Au2Ag3(10-11) surface (#166), 9.9 Å thick; DFT (LDA) (remark: doubtful: it includes the strain energy of another functional's geometry); surface energy γ 1.3 J/m^2
Ni2GeO4 (Fd-3m), Se substituting for Ge, 1 in 8; DFT-PBEsol; ΔE_sub 4.0 eV
YIrZn4 (F-43m); DFT-HSE06; calculated largest eigenvalue gap in the neighborhood of the Fermi level 1.011 eV; calculated energy gap between occupied and unoccupied states 1.011 eV
FePt12In3 (#123), neutral vacant Pt site (site 3 of 5), 32-atom supercell; DFT-r2SCAN; DOS near EF (about ±0.4 eV) 0.638 states/eV per atom; spin polarisation near the Fermi level 2.81 %; total magnetic moment per cell 9.83 μ_B; maximum local spin moment 3.619 μ_B
Sc4IrNi2 (R-3m); mBEEF; calculated VBM–CBM gap 0.0 eV
Ag2HgSiSe4(1 0 0) surface (#121), 14.6 Å thick; HISS; calculated VBM–CBM gap 1.5 eV
LaScRhSi2(1 0 0) surface (#119), 4.2 Å thick; DFT-HSE06 (remark: doubtful); DOS near EF (about ±0.2 eV) 0.508 states/eV per atom
UPt2Sn(11-20) surface (#194), 8.3 Å thick; DFT-PBEsol; surface energy γ 1.4 J/m^2
La2Rh3PtP4 (#21), neutral Pt-on-Rh antisite (4-fold site), 30-atom supercell; rev-vdW-DF2; DOS near EF (about ±0.4 eV) 0.446 states/eV per atom
TaPt9Cu2 (#123); N12; DOS near EF (about ±0.4 eV) 0.862 states/eV per atom
Sc6MnBi2 (#189), substitutional Si impurity at the Bi site, dopant: Si, 25%; PBEsol+DMFT; largest paramagnetic-state d-shell local moment at long times 0.431 μ_B; largest instantaneous d-shell magnetic moment 2.326 μ_B
NiP2 (#58); r²SCAN+rVV10; DOS near EF (about ±0.4 eV) 0.217 states/eV per atom
CaRh3Ga2 (P6/mmm), Pb substituting for Ga, 1 in 12; DFT-r2SCAN; DOS near EF (about ±0.4 eV) 0.532 states/eV per atom
In3AlAsSb3 (#38), substitutional Pb impurity at the Al site, 1/4 substitution; PET-OMat-S (machine-learned potential); ΔE_sub 0.8 eV
Ba2GaSe(0 0 1) surface (#63), 6.8 Å thick; vdW-DF-cx; DOS near EF (about ±0.2 eV) 0.550 states/eV per atom
HfTiCoIn (#99); DFT-r2SCAN (remark: doubtful); magnetic moment 0.4 μB/atom
Ta10Nb (C2/m), (001) surface, 7.1 Å film; SG4 (remark: doubtful: it includes the strain energy of another functional's geometry); surface energy γ 3.0 J/m^2
Ag2HgSnS2Se2 (P1); PET-OMAD-S (machine-learned potential); bulk modulus K 50 GPa
YRhBi2 (#129); DFT-r2SCAN; cell volume per atom 25 Å³/atom
Cs3Cd3SCl5Br3 (Cm), far pair; r²SCAN-L; calculated largest eigenvalue gap in the neighborhood of the Fermi level 1.416 eV; calculated energy gap between occupied and unoccupied states 1.416 eV
ScTi3Co6Ni2 (#160); DFT-r2SCAN (remark: doubtful: the cell and its end members may not have kept one structure); mixing enthalpy with respect to R3m ScTi3Co8 and R3m ScTi3Ni8 -88.60 meV/atom
FePd2O6 (P-31m); rVV10; maximum local spin moment 1.653 μ_B
chalcopyrite AgAlSe2 (I-42d), Na substituting for Al, 25% Na; mBJ; calculated energy gap between occupied and unoccupied states 0.000 eV
GaSb, substitutional Ni impurity at the Ga site, 1/16 substitution; r²SCAN+rVV10 (remark: doubtful: the moment doesn't fit the electron count, so bands are partly filled on this k-mesh); total magnetic moment per cell 1.889 μ_B; maximum local spin moment 0.881 μ_B
In2AlAs2Sb(1 0 0) surface (#119), 4.3 Å thick; HISS+SOC; calculated VBM–CBM gap 1.9 eV
YAu2(0 0 1) surface (#139), 13.4 Å thick; DFT-PBEsol; DOS near EF (about ±0.2 eV) 0.603 states/eV per atom
Hg8STe7 (Fmm2), Al substituting for Hg (site 2 of 4), 1 in 16; DFT-PBEsol (remark: doubtful); ΔE_sub -0.3 eV
rocksalt TiC (#225), substitutional Cl impurity at the C site, 1/27 substitution; DFT-HSE06 (remark: doubtful); ΔE_sub 0.8 eV
Ti3AlC2 MAX phase, substitutional O impurity at the C site, 1/16 substitution; MACE-MPA-0 (machine-learned potential); ΔE_sub -3.2 eV
CoPtNi2 (#119); DFT-r2SCAN; enthalpy of formation -0.1 eV/atom
Ca8As5P (I-4), Si substituting for As (site 1 of 2), 1 in 10; DFT (LDA) (remark: doubtful: it includes the strain energy of another functional's geometry); ΔE_sub 2.2 eV
La2NiGa6(1 1 1) surface (#225), 15.3 Å thick; DFT-r2SCAN; work function 3.9 eV